With r2SCAN, we obtain for PdRhF6 (R-3) an electron effective mass of 8.10 m_e.
With r2SCAN, we obtain for monoclinic silver chromium vanadium sulfide (Ag₂Cr₂VS₆) (C2/m, #12) an electron effective mass of 4.00 m_e.
With r2SCAN, we obtain for monoclinic silver tantalum fluoride (Ag₃TaF₈) (C2/c, #15) an electron effective mass of 0.60 m_e.
With r2SCAN, we obtain for orthorhombic B₃ClO₉Sr₅ (C222₁, #20) an electron effective mass of 0.59 m_e.
With r2SCAN, we obtain for orthorhombic calcium bismuth titanium oxide (CaBi₄Ti₄O₁₅) (Cmc2₁, #36) an electron effective mass of 1.40 m_e.
Calculations on orthorhombic barium strontium bismuth sulfide (Ba₃SrBi₂S) (Immm, #71) with r²SCAN+rVV10 yield an electron effective mass of 0.31 m_e.
With r2SCAN, we obtain for Ga2SeS2 (Cc) an electron effective mass of 0.27 m_e.
With r2SCAN, we obtain for orthorhombic O₄PbSiSr (P2₁2₁2₁, #19) an electron effective mass of 1.20 m_e.
Calculations on monoclinic C₆H₁₂N₄O₆ (P2₁/c, #14) with r²SCAN+rVV10 yield an electron effective mass of 2.60 m_e.
With r²SCAN+U, we obtain for trigonal BaCo₂O₈P₂ (P3̄, #147) an electron effective mass of 8.70 m_e.
With r²SCAN+rVV10, we obtain for monoclinic GeKLaS₄ (P2₁, #4) an electron effective mass of 1.20 m_e.
Calculations on tetragonal gold aluminum selenide (AuAlSe₂) (I4̄2m, #121) with r²SCAN+rVV10 yield an electron effective mass of 0.48 m_e.
With r2SCAN, we obtain for tetragonal cesium platinum fluoride (Cs₂PtF₅) (P4/mmm, #123) an electron effective mass of 0.47 m_e.
Calculations on C13H17BrO5S (P21) with r²SCAN+rVV10 yield an electron effective mass of 8.80 m_e.
With r2SCAN, we obtain for monoclinic silver indium fluoride (AgInF₄) (C2/c, #15) an electron effective mass of 0.47 m_e.
Calculations on triclinic copper palladium oxide (CuPdO₃) (P1̄, #2) with r2SCAN yield an electron effective mass of 3.20 m_e.